Simulation summary

r2SCAN ΔSCF on r2SCAN+rVV10 geometries predicts that a C atom (bonded to 3 H and C) of intact adsorbed HNEtMe on (2×2) phase of fcc-site O on Ir(111) at 1/4 ML coverage (coverage 0.98 per nm²) (remark: its lab check passed, but had no case like this; the hole is probably overscreened in this small cell) has a C 1s core-level binding energy (CLBE, Fermi-level reference, aligned to one measured peak) of 284.98 eV.
PBEsol on r2SCAN geometries predicts that an extra Mo atom in silicon-rich hydrogenated amorphous silicon nitride (SiN:H) with 13% H (charge 0, mean over cells) (remark: not checked against measurements; the glass is a bond-switching model; a lower path may be missing) has an Em (10 Å, from lowest-energy site) of 3.22 eV.